Formula & Case & Theory & Remark & Result \\
\hline
hydroxylated anatase TiO2(001), with 4.7 terminal OH per nm², after replacing 3.1 OH per nm² by Cl & reaction OH(surface) + 1/2 Cl2(g) → Cl(surface) + 1/2 O2(g) + 1/2 H2(g), 1.28 nm² cell & r2SCAN+rVV10 & not checked against measurements & mean energy of reaction for building up this coverage from zero 1.48 eV \\
Ti substituting for Si at the coincidence interface of C54 TiSi2(001) with bcc Ta(110) & substituting for Si 2.6 Å from the interface plane, one antisite atom per 1.18 nm², matched at 6:15 surface cells, rotated by 10.7°, Ta strained by 1.6% and 0.2%, with a the shortest axis and c the longest & r²SCAN & not checked against measurements; an idealized interface, with no sites tried inside the Ta & E_seg relative to a substitutional site in bulk TiSi₂ (negative if bound) -2.01 eV \\
H_i in amorphous InGaZnO₄ & 168-atom cell, configuration 4 & HSE06 + transition-state theory with r2SCAN prefactors & a learned potential made the glass; the activation energy is too high, to judge by measurements; the highest saddle's energy is only estimated & activation energy for defect diffusion (charge +1, 100–400 °C) 1.46 eV; base-10 logarithm of the diffusivity prefactor D_0 in cm²/s in the +1 charge state, 100–400 °C -0.2 \\
(101)-oriented alpha-cristobalite SiO₂ with 4.9 surface NH₂ sites per nm² & band of the symmetric N-H stretch of weakly hydrogen-bonded NH2 bonded to Si (the lower in wavenumber of 2 such; 4 modes per cell), 1.6 nm² supercell & r2SCAN+rVV10 & such values missed their lab check in r2SCAN+rVV10; one of several forms of this termination & intensity-weighted ⟨ν̃_harm⟩ 3425 1/cm; harmonic wavenumber after deuteration (H → D) 2487 1/cm \\